Calculated properties

HfRuCoSi in F-43m, #216
functional: DFT-PBEsol
longitudinal sound speed in the polycrystalline material: 5.293 km/s
transverse acoustic velocity v_T in polycrystalline form: 2.432 km/s
Debye temperature (elastic): 341.2 K

B6Sb5P in P31m
functional: PET-OMat-S+D3(BJ) (machine-learned potential)
longitudinal sound speed in the polycrystalline material: 6.311 km/s
transverse acoustic velocity v_T in polycrystalline form: 3.945 km/s
Debye temperature (elastic): 507.5 K

HfZn3 in Pm-3m
functional: PET-OMat-S (machine-learned potential)
longitudinal sound speed in the polycrystalline material: 3.664 km/s
transverse acoustic velocity v_T in polycrystalline form: 1.461 km/s
Debye temperature (elastic): 193.4 K

Cd2MgBeS2Se2 in Pm, #6
functional: DFT-PBEsol
longitudinal sound speed in the polycrystalline material: 4.458 km/s
transverse acoustic velocity v_T in polycrystalline form: 2.177 km/s
Debye temperature (elastic): 256.8 K